Computed values

formula  method  remark  result
Mo((CH3)3CN)2 adsorbed on Mo5Si3(110) terminated by a plane of Si atoms  rev-vdW-DF2  -  shortest bond from adsorbate Mo to surface Si 2.31 Å; shortest bond from adsorbate Mo to surface Mo 2.79 Å; shortest bond from adsorbate N to surface Mo 2.11 Å; longest C-C bond length within the adsorbate 1.54 Å; longest Mo-N bond length within the adsorbate 2.23 Å; C-N bond length within the adsorbate 1.51 Å
Mo(cyclo[CCHCHCHCH])Cp adsorbed on Mo/Si-terminated tetragonal MoSi2(110)  rev-vdW-DF2  an adsorbate's ring lies on the surface, and has nearly left its metal  shortest bond from adsorbate Mo to surface Si 2.42 Å; shortest bond from adsorbate Mo to surface Mo 2.61 Å; shortest bond from adsorbate C to surface Si 2.35 Å; shortest bond from adsorbate C to surface Mo 2.33 Å; longest Mo-C bond length within the adsorbate 2.39 Å; longest C-C bond length within the adsorbate 1.45 Å